DFT results

Compound & Space group & System & Theory & Remark & Defect formation energy [eV] \\
\hline
Hf6TiC5N2 & Cm, no. 8 & neutral Hf vacancy defect (site 6 of 6), 42-site supercell, all Δμ = 0 relative to the elemental phases & optB88-vdW & doubtful: it includes the strain energy of another functional's geometry & 6.47 \\
LaYRu4 & F-43m & neutral Y vacancy, 24-atom cell, from the pure elements & DFT (PBEsol) & - & 3.18 \\
La12Y3Sc & P4/mmm, no. 123 & neutral Y vacancy defect (site 2 of 2), 32-site supercell, all Δμ = 0 relative to the elemental phases & r2SCAN meta-GGA & - & 1.22 \\
Mg7Ga4 & P-6m2, no. 187 & neutral Ga vacancy defect (10-fold site), magnesium-rich, 33 atoms/cell & r2SCAN meta-GGA & - & 0.59 \\
LaCuO3 & Imma, no. 74 & neutral O vacancy defect (5-fold site), 40-site supercell, all Δμ = 0 relative to the elemental phases & r2SCAN meta-GGA & - & 1.33 \\
Sc2GeSe4 & R3m, no. 160 & neutral Se vacancy defect (site 1 of 4), 28-site supercell, all Δμ = 0 relative to the elemental phases & HSE06 hybrid DFT & doubtful: it includes the strain energy of another functional's geometry & 2.57 \\
In2PbF4 & - & neutral Pb vacancy in a sheet, 28-atom cell, from the pure elements & DFT (PBEsol) & doubtful & 3.00 \\
Mg2ScTaO6 & R3, no. 146 & neutral Sc vacancy defect, 40-site supercell, all Δμ = 0 relative to the elemental phases & MACE-MPA-0 (machine-learned potential) & - & 12.11 \\